First-principles data

PBE gives Cu4SbAs [P4mm] (under +2.25% of biaxial strain in the (001) plane) a mean density of states in a window of roughly ±0.4 eV centred on E<sub>F</sub> of 0.325 states/eV per atom.
LDA predicts that a neutral vacancy on the S sublattice in 1T-titanium disulfide [No. 164] ((0001)-oriented, in-plane biaxial strain of +3%, supercell size 27 atoms) has a mean density of states in a window of roughly ±0.4 eV centred on E<sub>F</sub> of 0.379 states/eV per atom.
PBE predicts that an Al-on-Ge substitution in ordered Sn<sub>0.625</sub>Ge<sub>0.375</sub> [No. 215] (1 of 12 replaced) has a mean density of states in a window of roughly ±0.4 eV centred on E<sub>F</sub> of 0.115 states/eV per atom.
r2SCAN gives a neutral vacancy on the Si sublattice (site 2 of 2) in Pd<sub>2</sub>Si (palladium silicide) [No. 157] (27-site supercell) a mean density of states in a window of roughly ±0.4 eV centred on E<sub>F</sub> of 0.325 states/eV per atom.
PBEsol gives MoReS<sub>2</sub>Te<sub>2</sub> [No. 44] a mean density of states in a window of roughly ±0.4 eV centred on E<sub>F</sub> of 0.388 states/eV per atom.
LAK gives neutral Al on the Ni site (14-fold site) in intermetallic IrCo<sub>2</sub>Ni<sub>3</sub>Al<sub>6</sub> [No. 139] (24-site supercell) a mean density of states in a window of roughly ±0.4 eV centred on E<sub>F</sub> of 0.269 states/eV per atom and a DOS spin polarization near E<sub>F</sub> of 14.08 %.
r2SCAN gives a S-on-Sn substitution in ordered Si<sub>0.5</sub>Sn<sub>0.5</sub> [No. 51] (1 of 16 replaced) a mean density of states in a window of roughly ±0.4 eV centred on E<sub>F</sub> of 0.095 states/eV per atom.
PBE gives a neutral vacancy on the Fe sublattice in intermetallic NiFe [No. 166] (32-site supercell) a mean density of states in a window of roughly ±0.4 eV centred on E<sub>F</sub> of 1.065 states/eV per atom, a DOS spin polarization near E<sub>F</sub> of -60.61 %, a total magnetic moment per cell of 50.53 Bohr magnetons and a maximum atom-resolved spin moment of 2.678 Bohr magnetons.
PBE gives Si<sub>6</sub>C<sub>3</sub>SnGe<sub>2</sub> [No. 8] a mean density of states in a window of roughly ±0.4 eV centred on E<sub>F</sub> of 0.081 states/eV per atom, a G<sub>H</sub> of 72.27 GPa, a Young's modulus (Voigt–Reuss–Hill average) of 174.9 GPa, a maximum zone-centre vibrational frequency of the computational cell of 708.8 cm-1, a mixing enthalpy with respect to R3m Si<sub>2</sub>CSn and R3m Si<sub>2</sub>CGe of -3.576 meV per atom and a Poisson's ratio (Hill) of 0.210.
PBE predicts that an Ag-on-Cu substitution (site 1 of 7) in intermetallic CaHfCu<sub>7</sub>Hg<sub>3</sub> [No. 6] (14.3% Ag doping) has a mean density of states in a window of roughly ±0.4 eV centred on E<sub>F</sub> of 0.480 states/eV per atom.
PBEsol gives intermetallic RuPt [No. 166] (biaxially strained by +1% in the (0001) plane ({111} in cubic notation)) a mean density of states in a window of roughly ±0.4 eV centred on E<sub>F</sub> of 1.298 states/eV per atom.
optB88-vdW gives yttrium niobium selenide (YNbSe<sub>4</sub>) [No. 10] a mean density of states in a window of roughly ±0.4 eV centred on E<sub>F</sub> of 0.247 states/eV per atom.